Calculated properties

TiAl₅ [Cm, #8]
functional: r2SCAN
mean bond length between the Ti site and its 12 nearest neighbours: 2.813 Å